Simulation summary

1. UMgB₂O₇ (space group Pbcm, #57): r²SCAN shifted to the HSE06 gap refractive index along the a axis at 589 nm 1.76, nb(589 nm) 1.74, index of refraction along c at a wavelength of 589 nm 1.78
2. TlHg2AlCl4 (space group P1): r²SCAN+rVV10 shifted to the HSE06 gap refractive index at 589 nm approximately along c* 2.18, RI at 589 nm (vibration direction 6° from b) 2.43, refractive index (589 nm, nearly ⊥ bc plane) 2.87
3. CsNaCl₂O₆ (space group C2/c, #15): r²SCAN shifted to the HSE06 gap RI at 589 nm (33° from the c axis) 1.46, index of refraction at 53° to the a-axis for a wavelength of 589 nm 1.62, nb(589 nm) 1.62
4. SnCe₂At₂ (space group R3̄m, #166): r²SCAN+rVV10 shifted to the HSE06 gap ordinary index no at 589 nm (E ⊥ c) 2.13, index of refraction along c at a wavelength of 589 nm 2.92